{"formula": "Ba2SnTe3", "sg": "P-3m1", "xc": "mBEEF", "remark": "doubtful", "mh* (harmonic average over directions) [m_0]": 2.670}
{"formula": "Lu2S3", "sg": "R-3m", "case": "-1% biaxial strain in the (0001) plane", "xc": "r2SCAN+D3(BJ)", "mh* (harmonic average over directions) [m_0]": 0.758, "strain-induced change in total energy [meV per atom]": 2.466, "mean in-plane stress (negative in compression) [GPa]": -1.334}
{"formula": "SrSi4O9", "sg": "C2", "xc": "DFT (PBEsol)", "remark": "doubtful", "mh* (harmonic average over directions) [m_0]": 2.200}
{"formula": "Hf2N2O", "sg": "C2/m", "xc": "DFT (r2SCAN)", "mh* (harmonic average over directions) [m_0]": 0.946}
{"formula": "HfZrS3Se", "sg": "Pm", "xc": "r2SCAN+D3(BJ)", "remark": "doubtful: two programs disagree under rev-vdW-DF2", "mh* (harmonic average over directions) [m_0]": 0.747}
{"formula": "C9H8BrNS", "sg": "P-1", "xc": "vdW-DF-C09", "remark": "doubtful", "mh* (harmonic average over directions) [m_0]": 3.109}
{"formula": "C4H7BrINS2", "sg": "Cc", "case": "-4.5% uniaxial strain parallel to [100]", "xc": "rVV10", "mh* (harmonic average over directions) [m_0]": 2.150, "strain-induced change in total energy [meV per atom]": 0.441, "tension-positive uniaxial stress [GPa]": -0.206}
{"formula": "Na2ScH5", "sg": "P4/mmm", "xc": "N12", "mh* (harmonic average over directions) [m_0]": 0.866}
{"formula": "C6H5NSe3", "sg": "P21/m", "case": "at 1 GPa", "xc": "rVV10", "remark": "doubtful", "mh* (harmonic average over directions) [m_0]": 1.708}
{"formula": "LaFCl2", "sg": "R3m", "case": "+1.5% uniaxial strain along [1-100]", "xc": "rSCAN", "remark": "doubtful: the result may owe much to the strain of another method's geometry", "mh* (harmonic average over directions) [m_0]": 1.335}
{"formula": "LiCaH3", "sg": "Pm-3m", "xc": "PBEsol+D3(BJ)", "mh* (harmonic average over directions) [m_0]": 0.238, "G_Hill [GPa]": 64.47, "Young's modulus (Voigt–Reuss–Hill average) [GPa]": 139.5, "single-crystal elastic constant C11 [GPa]": 153.5, "single-crystal elastic constant C12 [GPa]": 6.63}
{"formula": "C4H6N4O3Te2", "sg": "P-1", "xc": "r2SCAN+D3(BJ)", "mh* (harmonic average over directions) [m_0]": 2.562}
{"formula": "NaLiZnO2", "sg": "P3m1", "case": "uniaxially strained by -3.6% along [0001], zero transverse strain", "xc": "TASK", "mh* (harmonic average over directions) [m_0]": 1.558}
{"formula": "Ag6AsPS6", "sg": "R3", "case": "under 1 GPa pressure", "xc": "r2SCAN+D3(BJ)", "mh* (harmonic average over directions) [m_0]": 0.485}
{"formula": "CaPbMo2O8", "sg": "I-4", "xc": "SCAN", "mh* (harmonic average over directions) [m_0]": 1.896, "median optical transition energy E_med [eV]": 7.255}
{"formula": "InAlBP3", "sg": "Imm2", "xc": "DFT (r2SCAN)", "mh* (harmonic average over directions) [m_0]": 0.276}
{"formula": "Na2ThSb2", "sg": "P-3m1", "case": "+2.25% shear strain between [1-100] and [11-20]", "xc": "DFT (r2SCAN)", "remark": "doubtful", "mh* (harmonic average over directions) [m_0]": 0.425}
{"formula": "NaBa2O6Br", "sg": "Fm-3m", "xc": "rSCAN", "remark": "doubtful", "mh* (harmonic average over directions) [m_0]": 1.929}
{"formula": "Bi2O3", "sg": "P-421c", "case": "+1% biaxial strain in the (001) plane, other dimensions held", "xc": "DFT (r2SCAN)", "mh* (harmonic average over directions) [m_0]": 2.146, "strain-induced change in total energy [meV per atom]": 0.551, "mean in-plane stress (negative in compression) [GPa]": 0.836}
{"formula": "CIP", "sg": "Pmmn", "xc": "TASK", "mh* (harmonic average over directions) [m_0]": 2.156}
{"formula": "cubic SnO2", "sg": "Pa-3", "case": "under +1.12% shear between [110] and [001]", "xc": "DFT (PBEsol)", "remark": "doubtful", "mh* (harmonic average over directions) [m_0]": 2.274}
{"formula": "Kr", "sg": "Fm-3m", "case": "+2% (111) biaxial strain", "xc": "rVV10", "mh* (harmonic average over directions) [m_0]": 1.671, "strain-induced change in total energy [meV per atom]": 0.550, "mean in-plane stress (negative in compression) [GPa]": 0.210}
{"formula": "AlBiO3", "sg": "C2/m", "case": "on the lattice of ScBiO3", "xc": "mBJ", "mh* (harmonic average over directions) [m_0]": 2.333}
{"formula": "BaCaRuGaO6", "sg": "F-43m", "xc": "SCAN", "remark": "not the ground state; doubtful", "mh* (harmonic average over directions) [m_0]": 1.903}
{"formula": "BeHgZn2S3Se", "sg": "Cm", "xc": "r2SCAN+rVV10", "mh* (harmonic average over directions) [m_0]": 0.434}
{"formula": "BaGe7P12", "sg": "R-3", "xc": "DFT (r2SCAN)", "mh* (harmonic average over directions) [m_0]": 0.467}
{"formula": "Li2CdTe2", "sg": "P21/m", "xc": "r2SCAN+rVV10", "remark": "doubtful", "mh* (harmonic average over directions) [m_0]": 0.478}
{"formula": "Cd3Bi2S2Cl8", "sg": "C2/m", "xc": "rev-vdW-DF2+U", "mh* (harmonic average over directions) [m_0]": 1.708}
{"formula": "Hf3ZrO8", "sg": "P-4m2", "case": "-3% biaxial strain in the (001) plane", "xc": "DFT (r2SCAN)", "remark": "doubtful", "mh* (harmonic average over directions) [m_0]": 1.165, "strain-induced change in total energy [meV per atom]": 41.02}
{"formula": "Ba4Zr3O10", "sg": "I4/mmm", "case": "at 12 GPa", "xc": "DFT (PBEsol)", "remark": "doubtful", "mh* (harmonic average over directions) [m_0]": 1.655}
{"formula": "NaCaYF6", "sg": "P3", "xc": "DFT (PBEsol)", "remark": "doubtful", "mh* (harmonic average over directions) [m_0]": 4.328}
{"formula": "CsKInBi", "sg": "R3m", "case": "under 0.5 GPa pressure", "xc": "DFT (PBEsol)", "mh* (harmonic average over directions) [m_0]": 0.633}